{"compound": "B20 cobalt monosilicide", "space_group": "No. 198", "method": "RPBE", "remark": "+0.86 eV on another face", "RPBE adsorption energy difference E_ads(N) − E_ads(O) [eV]": 0.429}
{"compound": "Hf4B3C2", "space_group": "No. 63", "method": "r2SCAN+rVV10", "mass density [g/cm3]": 12.13, "cohesive energy per atom [eV per atom]": 7.81, "Fermi-level density of states [per eV per atom]": 0.198}
{"compound": "LiGeBO4", "space_group": "No. 82", "method": "derived from HSE06, and from the study of self-trapping (r2SCAN, with the carrier's self-interaction removed), with any spin-orbit correction", "calculated E_g (incl. any SOC shift) − STH level depth [eV]": 4.29}
{"compound": "pyrochlore Tb2Zr2O7", "method": "HSE06", "remark": "4f levels left out", "calculated smallest valence-to-conduction band separation at the same k-point [eV]": 4.58, "calculated fundamental gap including spin–orbit effects [eV]": 4.53}
{"compound": "C15 NdIr2", "method": "PBEsol", "mass density [g/cm3]": 16.02, "signed distance to the hull of all other phases (positive above) [meV per atom]": -145, "Fermi-level density of states [per eV per atom]": 0.47}
{"compound": "Hf2CuGe4", "space_group": "No. 63", "system": "(150)-oriented surface", "method": "r²SCAN", "specific surface energy [J m-2]": 1.54}
{"compound": "BaGaN", "space_group": "No. 12", "method": "r²SCAN", "calculated energy gap [eV]": 0.00}
{"compound": "NiGeO3", "space_group": "No. 148", "system": "(0001)-oriented surface", "method": "r²SCAN", "specific surface energy [J m-2]": 1.01}